Calculated properties

amorphous In-Ga-Zn-O (In:Ga:Zn = 2:1:1), O atom (bonded to 1 In, 2 Ga and 1 Zn; 2.40 Å from the defect) at an O vacancy (charge 0; the missing O was bonded to 2 Ga and 1 Zn; nearest metals Ga at 1.4 Å, Ga at 1.5 Å, Zn at 2.1 Å, Ga at 2.8 Å and Ga at 3.7 Å) by LAK on r2SCAN geometries (remark: such values missed their lab check; a learned potential made the glass) -> quadrupole coupling C_Q of ¹⁷O 3.97 MHz
a-InGaZnO₄, O atom (bonded to 3 In and 1 Ga; 3.04 Å from the defect) at interstitial H (charge +1; as a hydroxyl; nearest metals In at 2.4 Å, In at 2.6 Å, Ga at 2.9 Å, In at 3.0 Å and Ga at 3.1 Å) by r2SCAN meta-GGA (remark: such values missed their lab check; a learned potential made the glass) -> quadrupole coupling C_Q of ¹⁷O 1.86 MHz, field-gradient asymmetry η 0.30
amorphous In-Ga-Zn-O (In:Ga:Zn = 1:3:2), O atom (bonded to 1 Ga and 3 Zn at 1.87 to 2.43 Å), no defects, quench #7 by HSE06 on r2SCAN geometries (remark: such values missed their lab check; a learned potential made the glass) -> quadrupole coupling C_Q of ¹⁷O 3.08 MHz
amorphous In-Ga-Zn-O (In:Ga:Zn = 3:1:1), O atom (bonded to 2 In and 1 Zn; to 2 In, 1 Ga and 1 Zn without the defect; 2.18 Å from the defect) at an O vacancy holding one H (charge +1; as H on metal; the missing O was bonded to 2 In, 1 Ga and 1 Zn; nearest metals Ga at 1.9 Å, In at 2.4 Å, In at 2.5 Å, Zn at 2.6 Å and In at 3.4 Å) by LAK on r2SCAN geometries (remark: such values missed their lab check; a learned potential made the glass) -> quadrupole coupling C_Q of ¹⁷O 3.87 MHz